Within PBEsol+SOC, the Mg-Ni-Sn compound MgNi5Sn [P4/mmm] (on the lattice of MgPd5Sn) is found to have a net magnetic moment of 0.17 μB/atom. Within r2SCAN meta-GGA, SrCuO2 [Cmcm] (-2% uniaxial strain along [010]) is found to have a density of states within about 0.2 eV of the Fermi level of 0.351 states/eV per atom, a spin polarisation near the Fermi level of -69.73 %, a largest spin moment on one atom of 0.566 μB, an energy relative to the unstrained cell of 2.065 meV/atom and a uniaxial stress, positive in tension of -2.509 GPa. Within HSE06 hybrid DFT, the Hf-Cr-Mn compound Hf2CrMn [Fm-3m] (-3% uniaxial strain along [111], other dimensions held) is found to have a density of states within about 0.2 eV of the Fermi level of 0.311 states/eV per atom, a spin polarisation near the Fermi level of -65.08 % and a largest spin moment on one atom of 3.114 μB. Within PET-MAD-S 1.6 (machine-learned potential), the scandium yttrium nitride Sc3YN2 [P63/mmc] is found to have a volume of 16.7 Å³/atom. the Mn-Fe-Pd compound Mn3Fe2Pd [P3m1] was studied in DFT (PBEsol) (remark: not the ground state; doubtful), where its transverse speed of sound in a polycrystal equals 3.697 km/s and its elastic Debye temperature equals 547.6 K. Within PET-OMat-S (machine-learned potential), the zirconium aluminum boride Zr5Al2B3 [R-3m] is found to have a shear modulus (Hill average) of 50.33 GPa, a Young's modulus (Hill average) of 129.2 GPa, an elastic constant C11 of 153.7 GPa, an elastic constant C12 of 76.03 GPa, an elastic constant C13 of 64.71 GPa and an elastic constant C33 of 175.9 GPa. the Rh-Co compound Rh5Co [P-3m1] was studied in DFT (PBEsol) (remark: without LO-TO splitting), where its highest zone-center phonon frequency equals 274 cm-1. the magnesium beryllium zinc sulfide MgBe2Zn2S5 [R3m] was studied in HSE06 hybrid DFT, where its volume equals 18.1 Å³/atom.